Q: What does DFT-r2SCAN give for an O atom (bonded to 2 In, 1 Ga and 1 Zn; 2.88 Å from the defect) at an O vacancy (charge 0; the missing O was bonded to 1 In and 2 Ga; nearest metals Ga at 1.6 Å, In at 1.7 Å, Ga at 2.2 Å, Zn at 2.9 Å and In at 3.1 Å) in amorphous indium gallium zinc oxide with an atomic ratio of In:Ga:Zn = 2:3:1 (remark: not checked against measurements; a learned potential made the glass; with the core hole its sign may differ)?
A: The initial-state O 1s binding-energy shift (relative to its element's mean in the defect-free film) is -0.14 eV and the initial-state O 1s binding-energy shift (relative to the same atom without the defect) is 0.02 eV.

Task: estimate the DFT-r2SCAN result for an O atom (bonded to 4 In; 3.67 Å from the defect) at an O vacancy with one H 4.1 Å away (charge -1; as H on metal; the missing O was bonded to 2 Ga and 1 Zn; the metals nearest to the vacant site are In at 2.0 Å, In at 2.1 Å, In at 2.4 Å, Ga at 2.8 Å and Ga at 3.5 Å) in non-crystalline InGaZnO4 (remark: not checked against measurements; a learned potential made the glass; it may ionize in a larger cell; metals trap two of the electrons, and in HSE06 such forms are almost never as stable as charge +1; without the cell's charged background, about 0.2 eV higher per unit of positive charge; with the core hole its sign may differ).
Answer: initial-state O 1s binding-energy shift (relative to its element's mean in the defect-free film) 0.14 eV and initial-state O 1s binding-energy shift (relative to the same atom without the defect) 0.13 eV